DFT results

- Ca4Cl3FAt4 [I-42m]: r2SCAN+D3(BJ) (remark: doubtful: the cell and its end members may not have kept one structure) mixing enthalpy with respect to P4/nmm CaFAt and P4/nmm CaClAt 47.06 meV/atom